DFT results

- vasilite (Pd16S7), r2SCAN-optimized geometry: HSE06 + Boltzmann transport with a constant relaxation time (remark: the same calculation in r2SCAN missed its lab check on Hall coefficients for a constant mean free path) ordinary low-field Hall coefficient R_H at 295 K (negative for electrons) 12.8 ×10⁻¹⁰ m³/C
- SrCu2Ge2 (I4/mmm, tetragonal), r2SCAN-optimized geometry: LAK + Boltzmann transport with a constant relaxation time (remark: the same calculation in r2SCAN missed its lab check on Hall coefficients for a constant mean free path) ordinary Hall coefficient for B ∥ a and ω_cτ ≪ 1 at 295 K (R_H < 0 for electrons) 1.35 ×10⁻¹⁰ m³/C, ordinary Hall resistivity per unit field ρ_H/B at 295 K for weak B along c (negative for electron-like conduction) -0.296 ×10⁻¹⁰ m³/C, ordinary ⟨R_H⟩ (295 K, B → 0, orientation average) 0.804 ×10⁻¹⁰ m³/C
- Li2AuSb (F-43m, cubic), r2SCAN-optimized geometry: PBEsol + Boltzmann transport with a constant relaxation time (remark: the same calculation in r2SCAN missed its lab check on Hall coefficients for a constant mean free path; the lattice has imaginary phonons at 295 K in one or more functionals) ordinary low-field Hall coefficient R_H at 295 K (negative for electrons) -7.99 ×10⁻¹⁰ m³/C
- half-Heusler MgCuBi, r2SCAN-optimized geometry: HSE06 + Boltzmann transport with a constant mean free path (remark: the same calculation in r2SCAN missed its lab check) ordinary low-field Hall coefficient R_H at 295 K (negative for electrons) 1.50 ×10⁻¹⁰ m³/C